Simulation summary

Q: What does MACE-MPA-0 (machine-learned potential) give for InGa4Sb5 (space group I-4)?
A: The lowest optical phonon at the zone centre (negative if imaginary) is 63.60 cm⁻¹.

Task: estimate the HISS result for a neutral Ni self-interstitial (Ni_i) in trigonal BiIn2Ni2 (space group No. 156) (30-atom cell).
Answer: density of states within about 0.4 eV of the Fermi level 0.322 states/eV per atom

Task: estimate the HLE17 result for a neutral Tc vacancy defect (VTc) in cubic Cl6Rb2Tc (space group No. 225) (36-atom cell).
Answer: density of states within about 0.4 eV of the Fermi level 0.918 states/eV per atom

Task: estimate the Stillinger-Weber (force field) result for monoclinic Cd3Se5Zn2 (space group No. 8).
Answer: bulk modulus 59 GPa

Q: What does PBEsol give for monoclinic AlN6Sc2Y3 (space group No. 12)?
A: The bulk modulus is 189 GPa.

Q: What does PBEsol give for the tetragonal As2O2Sr2Zn3(100) surface (space group No. 139) (6.1 Å film)?
A: The surface energy is 0.97 J/m2.

Task: estimate the PET-OMat-S (machine-learned potential) result for the (11-20) surface of CaZn (space group R-3m) (8.7 Å film).
Answer: surface energy 0.57 J/m2

Task: estimate the r²SCAN result for a neutral Bi vacancy defect (VBi) (12-fold site) in tetragonal Ba5Bi2O2 (space group No. 123) (36-atom cell) (remark: doubtful: the moment doesn't fit the electron count, so bands are partly filled on this k-mesh).
Answer: net spin moment of the cell 0.500 μB and largest spin moment on one atom 0.009 μB

Task: estimate the WC result for Ni-site Mo (MoNi) in hexagonal perovskite BaNiO3 (25% Mo).
Answer: net spin moment of the cell 2 μB and largest spin moment on one atom 1.372 μB

Task: estimate the PBEsol result for neutral interstitial C (C_i) in trigonal Co8NbTa2W (space group No. 156) (36-atom cell).
Answer: density of states within about 0.4 eV of the Fermi level 1.311 states/eV per atom, net spin moment of the cell 0.001 μB and largest spin moment on one atom 0.000 μB

Task: estimate the rVV10 result for a 2D sheet of dehydroxylated pyrophyllite (Al2O11Si4) (2 layers).
Answer: electron affinity 3.06 eV

Q: What does r²SCAN+rVV10 give for the (100) surface of Pt2GeSi (space group Pmma) (9.8 Å film)?
A: The density of states within about 0.2 eV of the Fermi level is 0.166 states/eV per atom.

Task: estimate the PBEsol result for ScNb2O6 (space group P21/c).
Answer: density of states within about 0.4 eV of the Fermi level 0.383 states/eV per atom

Task: estimate the r²SCAN+rVV10 result for a neutral Te vacancy defect (VTe) (site 4 of 5) in trigonal BiGe2InTe5 (space group No. 156) (36-atom cell).
Answer: density of states within about 0.4 eV of the Fermi level 0.272 states/eV per atom

Q: What does r²SCAN+D3(BJ) give for the (110) surface of WVO4 (space group I41md) (9.4 Å film)?
A: The work function is 5.38 eV.

Task: estimate the r²SCAN result for the monoclinic O3SrV(010) surface (space group No. 11) (7.9 Å film).
Answer: electron affinity 2.31 eV